{"compound": "Al2In2SnO8", "space_group": "No. 12", "method": "r²SCAN", "density [g/cm³]": 5.344, "mean distance to the nearest neighbour [Å]": 1.879, "lattice constant b [Å]": 3.181, "lattice constant c [Å]": 9.769, "β of the conventional cell [°]": 123.4, "mean distance from In to its 4 nearest neighbours [Å]": 2.136}
{"compound": "Zr2PdP3", "space_group": "No. 115", "method": "GGA-PBEsol", "lowest optical phonon at the zone centre (negative if imaginary) [cm⁻¹]": 68.76}
{"compound": "TeS", "space_group": "No. 1", "system": "(001) biaxial strain, ε = -1%", "method": "GGA-PBEsol", "computed smallest direct gap [eV]": 0.602}
{"compound": "Mo3Rh2Pt", "space_group": "No. 156", "method": "SevenNet-l3i5 (machine-learned potential)", "volume [Å³/atom]": 15}
{"compound": "ordered Rb0.5K0.5Se3", "space_group": "No. 12", "method": "LDA", "volume [Å³/atom]": 28}
{"compound": "FrK3Br4", "space_group": "No. 65", "method": "HSE06", "volume [Å³/atom]": 41}
{"compound": "Sc3In2AlN6", "space_group": "P2/m", "method": "r²SCAN", "hole mass (harmonic mean over directions) [m_e]": 0.341, "shear modulus (Hill average) [GPa]": 139.3, "Young's modulus (Hill average) [GPa]": 341.4, "Poisson's ratio (Hill average)": 0.225, "longitudinal speed of sound in a polycrystal [km/s]": 8.237}
{"compound": "Pd2Cu3In3", "space_group": "No. 189", "method": "GGA-PBEsol", "volume [Å³/atom]": 16}
{"compound": "α-PbBiVO5", "system": "uniaxial strain ∥ [001]: -1.5%", "method": "r²SCAN", "lowest optical phonon at the zone centre (negative if imaginary) [cm⁻¹]": 49.06, "mean electronic relative permittivity": 4.846, "long-wavelength refractive index (mean over directions)": 2.201}
{"compound": "CaO2", "space_group": "Cmcm", "method": "HSE06", "computed smallest direct gap [eV]": 5.049}
{"compound": "TbZnSn2", "space_group": "No. 129", "method": "SevenNet-0 (machine-learned potential)", "remark": "without LO-TO splitting", "highest zone-center phonon [cm-1]": 140}
{"compound": "Fe2Rh6AlGa3", "space_group": "No. 107", "method": "PET-OMat-S (machine-learned potential)", "formation energy [eV/atom]": -0.5}